First-principles data

compound & system & functional & remark & bond distance R(Br–H) [angstrom] & distance from adsorbate Br to the bonded surface Hf atom [angstrom] & vertical offset Δz from the highest non-H atom of the pre-adsorption surface [angstrom] \\
\hline
clean monoclinic HfO$_{2}$($\bar{1}$11) slab & Br atom (bonded to H, and to Hf of the surface) of intact adsorbed HBr, coverage 0.76 × 10¹⁴ cm⁻² & r2SCAN+rVV10 & at best metastable, as a reacted form is lower & 1.42 & 3.05 & 1.8 \\